Within PET-MAD-S 1.6+D3(BJ) (machine-learned potential), Ga2 In2 S1 Se3 (P3m1) (+2% biaxial strain in the (0001) plane) is found to have a lowest optical phonon at the zone centre (negative if imaginary) of 20.47 cm⁻¹. Within DFT-r2SCAN, lautite (CuAsS) (Pnma) (+1% biaxial strain in the (001) plane) is found to have a density of states within about 0.4 eV of the Fermi level of 0.079 states/eV per atom, an energy relative to the unstrained cell of 1.079 meV/atom and a mean in-plane stress, positive in tension of 0.970 GPa.